First-principles data

a-HfO2/a-Al2O3 stack, Hf atom (bonded to 5 O at 2.03 to 2.31 Å; 2.1 Å from the defect's centre; 2.8 Å into the amorphous HfO2 from the interface) at an O vacancy (charge -1; spin moment 1 μB; 1.7 Å into the amorphous HfO2 from the interface) in a stack by hybrid DFT (HSE06) (remark: one small model of the interface; includes a wider rearrangement of the stack) => ground-state IAO charge of Hf 1.21 e
m-phase HfO2(001) on an amorphous SiO2 layer, Hf atom (bonded to 2 H at 2.02 Å and 6 O at 2.10 to 2.40 Å; bonded to the added H; 1.4 Å into the monoclinic HfO2 from the interface) at an O vacancy with added 2 H (charge 0; 1.2 Å into the monoclinic HfO2 from the interface) in a stack by hybrid DFT (HSE06) (remark: one small model of the interface) => ground-state IAO charge of Hf 1.49 e
Si(001) channel with Al-doped HfO2/SiO2 as gate dielectric, Hf atom (bonded to 6 O at 1.99 to 2.23 Å; 0.4 Å into the amorphous SiO2 from the SiO2/HfO2 interface nearest the channel's lower face) in a stack by hybrid DFT (HSE06) (remark: one small model of the interface) => ground-state IAO charge of Hf 1.65 e
orthorhombic Hf0.5Zr0.5O2(100) slab supported on non-crystalline SiO2, Hf atom (bonded to 6 O at 2.05 to 2.28 Å and 1 Si at 2.99 Å; 2.0 Å from the defect's centre; 1.4 Å into the orthorhombic Hf0.5Zr0.5O2 from the interface) at an O vacancy (charge 0; 0.3 Å into the orthorhombic Hf0.5Zr0.5O2 from the interface) in a stack by hybrid DFT (HSE06) (remark: one small model of the interface; the alloy is an ordered stand-in) => ground-state IAO charge of Hf 1.43 e